Computed values

When the reaction Si-Si + H2O → Si-OH + H-Si of one molecule with one Si-Si bond in a-Si:H with C_H = 10 at.% (simulation cell: H12Si108) (at one 2.34 Å bond picked as typical, with the attacked Si bonded to 4 Si, and the leaving Si to 4 Si at angles of 106°, 106° and 109° to the bond, with the molecule beside it, before it reacts) is calculated with r²SCAN+rVV10 (remark: a learned potential made the glass), the d(Si_attacked–Si_leaving) is 2.37 angstrom, the Si–O_mol distance at the attacked Si is 2.83 angstrom, the distance of the transferred hydrogen atom from the molecule's oxygen atom is 0.98 angstrom and the distance of the transferred hydrogen atom from the leaving silicon atom is 3.06 angstrom.